At the transition-state theory on rev-vdW-DF2//r2SCAN+rVV10 level, the reaction [C4H9S]* + Ru(EtCp)2 → EtCp* + [C4H9S]Ru(EtCp) (Ru(EtCp)2 = bis(ethylcyclopentadienyl)ruthenium) at a full inhibitor layer of butanethiol (bound by BuSH + OH* → C4H9S* + H2O; 5.7 per nm²), less one molecule per cell, on wurtzite CoO(0001) with 5.7 bridging OH per nm² (a model of cobalt's native oxide) (1.40 nm² cell, gas at 10 Pa) (remark: not checked against measurements; from a constrained structure, not a true saddle; its electronic state is in doubt; the final products' energy is unknown; this method nearly closes the oxide's gap; with estimated vibrations) shows a log10 of the net turnover frequency in s⁻¹ at 150 °C, neglecting competing reactions of -71.4, a log10 of the net turnover frequency in s⁻¹ at 250 °C, neglecting competing reactions of -58.0 and a log10 of the net turnover frequency in s⁻¹ at 350 °C, neglecting competing reactions of -48.8. At the r2SCAN + Landauer transport level, the bcc Mo(110) / D022 Al3V(112) junction (listed from the bottom up, matched at 11:3 surface cells, strained by up to 0.7%, each crystal's close-packed rows turned from the last one's by 18°) (remark: this method missed its lab check on sharp joins of pure metals; an idealized interface; sensitive to the cell, as the crystal has few channels) shows a RA product of 12.4 fΩ m², an electron reflection coefficient R (mean), bottom Mo side incidence of 95.4 %, a mean electron reflection probability, upper Al3V side of 35.4 % and a Landauer conductance per unit cross-sectional area of 0.05285 ×10¹⁵ S/m². At the RPBE + transition-state theory with a kT/h prefactor level, a C DB backed by three Si atoms near the interface of SiO2 with the polar faces of 4H-SiC, interface model 4 (0.8 Å into the 4H-SiC from interface 2, the C face, (000-1), of 4H-SiC against SiO2, total charge 0, reaction: C• + H2 → C-H + H) (remark: one path at one site in one model; the same calculation in HSE06 missed its lab check) shows a log10 of the ZPE-corrected forward rate constant in s⁻¹ at 125 °C of 9.7 and a log10 of the ZPE-corrected forward rate constant in s⁻¹ at 400 °C of 11.3. At the DFT-r2SCAN level, N on O's site in amorphous Ga-Zn oxide (Ga:Zn = 1:5) (charge -1, as a nitride ion, with N bonded to Ga at 1.86 Å, Zn at 1.87 Å, Zn at 1.95 Å, Zn at 2.04 Å) (remark: a learned potential made the glass) shows a highest harmonic vibrational frequency of the defect atoms (host fixed) of 691 cm-1 and a Bader charge on that N atom of -1.53 e. At the rev-vdW-DF2 level, BBB on Ir(111) shows a minimum bond length from adsorbed-species boron to surface iridium of 2.00 angstrom and a B–B bond distance in the adsorbate of 1.69 angstrom. According to PBE0-D3(BJ)//ωB97X-D3(BJ), the gas-phase protolysis TiCl4 + CH3CH(CH3)OH → Ti(CH3CH(CH3)O)Cl3 + HCl (remark: the same calculation in ωB97M-V missed its lab check on transition metals' reaction enthalpies) has a ΔH of reaction at 298 K of -23.7 kJ mol⁻¹. At the rev-vdW-DF2//r2SCAN+rVV10 level, the etch step *ReF2 + *F → ReF3(g) (the Re is an adatom, and takes F from the terrace) on Re(0001) with 3.8×10¹⁴ F/cm² on its terrace (surface unit cell of 1.05 nm²) (remark: not checked against measurements; the open-shell product is less sure) shows an effective barrier including desorption, defined as the largest rise from any state to a later state of 4.84 eV. At the r2SCAN-D4//ωB97X-D3(BJ) level, the gas-phase dissociative electron attachment e⁻ + Zn(CH2Ph)Cl → ZnCl⁻ + CH2Ph (remark: not checked against measurements) shows a thermochemical onset at 0 K of 0.36 eV. According to transition-state theory on ωB97M-V//r2SCAN+rVV10, the reaction MoCl4* + H2 → MoHCl3* + HCl on amorphous HfO2 (6.7 OH nm⁻²) with co-adsorbed MoCl4 and Cl from MoCl5 dissociation (supercell area 1.19 nm², p_gas = 10 Pa) (remark: not checked against measurements; one patch of a glass that a learned potential made) has a log10 of the net turnover frequency in s⁻¹ at 150 °C, neglecting competing reactions of -12.8, a log10 of the net turnover frequency in s⁻¹ at 250 °C, neglecting competing reactions of -9.9, a log10 of the net turnover frequency in s⁻¹ at 350 °C, neglecting competing reactions of -7.9 and a log10 of the net turnover frequency in s⁻¹ at 450 °C, neglecting competing reactions of -6.4. According to ωB97M-V/SMD//B3LYP-D4, the second transition state in the aqueous cleavage of the Si-O bond of SiF3-OSi(OH)3 (a cluster model of SiO2) by H2PO4⁻ (3 further explicit waters, etchant at 1 mol/L, associative path; at this point: Si-O forms) has a Wiberg index of the scissile Si–O bond to the leaving group of 0.66, an IAO-derived charge of the silicon center of 2.00 e, an IAO charge q(O) of the leaving atom of -1.03 e and a Wiberg bond order of the Si–O bond being formed of 0.07. According to r2SCAN+rVV10, the reaction [C4H11N]* + HfCl4 → [C4H11N]·HfCl4* at a full inhibitor layer of butylamine (bound by BuNH2 → C4H11N*; 1.7 per nm²) on amorphous Si3N4 with 4.3 NH2 and 4.3 NH per 100 Å² of surface (1.16 nm² surface unit cell) (remark: not checked against measurements; an unconfirmed saddle; its edge-sharing tetrahedra may be unusually reactive; one patch of a glass that a learned potential made; the reference layer relaxed to a lower form; the slab has a lower form) has a transition-state energy relative to the separated reactants of -0.79 eV and a ΔE‡ (from the adsorbed state) of 1.58 eV. At the rev-vdW-DF2 level, Al-terminated θ-CuAl2(001) with adsorbed cyclo[CH2CH2CH2CH2CH2CH2CH2CH2] (remark: this method missed its lab check) shows an adsorption energy ΔE_ads (exothermic negative) of -0.55 eV and a formation energy ΔE_f with respect to gaseous CH4 and H2 of 4.92 eV. At the rev-vdW-DF2//r2SCAN+rVV10 level, the reaction Ru(tmm)(CO)3 → C7H5O3Ru* + H* (by C-H scission; Ru(tmm)(CO)3 = tricarbonyl(trimethylenemethane)ruthenium) at a full inhibitor layer of 3-hexyne (bound by hexyne → C6H9* + ½ H2; 3.2 per nm²), less one molecule per cell, on bare Ru(0001) slab (1.57 nm² surface unit cell) (remark: not checked against measurements) shows a transition-state energy relative to the separated reactants of 0.92 eV, a ΔE‡ (from the adsorbed state) of 1.31 eV, a change in transition-state energy due to the inhibitor (inhibited − uninhibited, most favorable site on each) of 3.95 eV and an energy of the adsorbed products relative to the separated reactants of 0.36 eV. According to transition-state theory on rev-vdW-DF2//r2SCAN+rVV10, the reaction [C5H4N]* + Mo(NtBu)2(NMe2)2 → NMe2* + [C5H4N]Mo(NtBu)2(NMe2)* (Mo(NtBu)2(NMe2)2 = bis(tert-butylimido)bis(dimethylamido)molybdenum) at a full inhibitor layer of pyridine (bound by pyridine → C5H4N* + ½ H2; 4.7 per nm²), less one molecule per cell, on bare W(110) slab (supercell area 1.48 nm², p_gas = 10 Pa) (remark: not checked against measurements; the product can fall back, so it assumes a further step that takes 1 s; with estimated vibrations) has a log10 of the net turnover frequency in s⁻¹ at 150 °C, neglecting competing reactions of -31.1, a log10 of the net turnover frequency in s⁻¹ at 250 °C, neglecting competing reactions of -28.9 and a log10 of the net turnover frequency in s⁻¹ at 350 °C, neglecting competing reactions of -27.4. According to r2SCAN+rVV10, a free-standing (11-20) film of 6 cation layers cut from α (corundum, R-3c) Al2O3 (indexed on a 4.8 × 4.8 × 13.0 Å cell, at +2% biaxial strain, bare) (remark: not checked against measurements) has an eff. coordination no., cation layer 1 from the surface, avg. of both faces of 4.4, an eff. coordination no., cation layer 2 from the surface, avg. of both faces of 5.8 and an eff. coordination no., cation layer 3 from the surface, avg. of both faces of 5.8. According to DFT-HSE06, a platinum atom occupying a silicon lattice site in alpha-quartz SiO2 (charge 0, spin 1, about C2 symmetry, nucleus: Si with 4 O at 1.61 to 1.63 Å, 3.17 Å from the atom with the most spin, mean of 2 alike) (remark: the isotropic part lacks core polarization) has a ²⁹Si Fermi contact term of 5.25 MHz and an anisotropic ²⁹Si hyperfine constant b (A∥ = a + 2b) of -0.33 MHz. According to scalar-relativistic CCSD(T), an isolated system of one neutral scandium atom and one neutral lanthanum atom (for the lowest-energy unrestricted determinant found) (remark: unlike r2SCAN's) has a difference between the numbers of majority- and minority-spin electrons at 0.45 Å of 2, a difference between the numbers of majority- and minority-spin electrons at 1.8 Å of 0.00 and a difference between the numbers of majority- and minority-spin electrons at 2.4 Å of 0.00. At the DFT-r2SCAN level, a free-standing 1.77 nm thick (111) film of RuSi in Pm-3m (21 atomic layers, both faces Si-terminated) shows a Fermi-level DOS per atom of 0.163 states/(eV atom). According to DD-r2SCAN + one-dimensional multiphonon theory with HSE06 coupling, C on Si's site next to a vacancy of Si in zinc-blende SiGe in F-43m (an ordered alloy, net spin 0 μB at charge 0 and 1 μB at charge -1) (remark: the same atoms are lower as another defect; the spin is unsure; a lower electronic state was found; from an extrapolated curve; other routes probably dominate; near or past the s-wave limit, so it only shows fast capture; such values missed their lab check badly, and real capture can be far faster) has a direct nonradiative multiphonon hole capture cross section at T = 300 K, initial charge state -1 of 9.4e-14 cm². According to a collision-limit estimate on ωB97M(2)//PBE0-D3(BJ), the gas-phase reaction CoCp(CO)(PH3) → CoCp(PH3) + CO (remark: not checked against measurements; far from the other functionals) has an upper-limit estimate of log10(k_∞ / s⁻¹) at T = 200 °C of -14.9, an upper-limit estimate of log10(k_∞ / s⁻¹) at T = 300 °C of -9.0 and an upper-limit estimate of log10(k_∞ / s⁻¹) at T = 400 °C of -4.9. According to a collision-limit estimate on r2SCAN-D4//PBE0-D3(BJ), the gas-phase reaction [Ga(NHtBu)3]2 → 2 Ga(NHtBu)3 (remark: not checked against measurements) has an upper-limit estimate of log10(k_∞ / s⁻¹) at T = 200 °C of 4.3, an upper-limit estimate of log10(k_∞ / s⁻¹) at T = 300 °C of 7.4 and an upper-limit estimate of log10(k_∞ / s⁻¹) at T = 400 °C of 9.6. According to DD-r2SCAN + one-dimensional multiphonon theory with HSE06 coupling, a vacant nitrogen site neighboring a calcium atom occupying a gallium lattice site in GaN (overall spin moment 0 μB when the defect charge is +2, 1 μB when it is +1) (remark: from an extrapolated curve; other routes probably dominate; such values missed their lab check badly, and real capture can be far faster) has an electron trapping cross-section at 300 K, direct multiphonon mechanism, trap charge +2 before capture of 5.7e-21 cm². At the CCSD(T)//ωB97X-D3(BJ) level, the electron-attachment-induced fragmentation of vapor-phase GeO(OH)2 into Ge(OH)2⁻ and neutral O (remark: not checked against measurements) shows a thermochemical onset at 0 K of 3.53 eV. At the PBEsol (partly with r2SCAN force constants) + T-matrix and Boltzmann transport level, substitutional carbon in Si (1 × 10²⁰ neutral defects per cubic centimeter) (remark: the same calculation in r2SCAN missed its lab check) shows a mean phonon-defect scattering rate τ⁻¹ at a frequency of 1 THz of 0.029 ns⁻¹, a mean phonon-defect scattering rate τ⁻¹ at a frequency of 1.5 THz of 0.17 ns⁻¹, a mean phonon-defect scattering rate τ⁻¹ at a frequency of 2 THz of 0.66 ns⁻¹, a mean phonon-defect scattering rate τ⁻¹ at a frequency of 3 THz of 11 ns⁻¹, a mean phonon-defect scattering rate τ⁻¹ at a frequency of 4 THz of 60 ns⁻¹ and a mean phonon-defect scattering rate τ⁻¹ at a frequency of 6 THz of 130 ns⁻¹.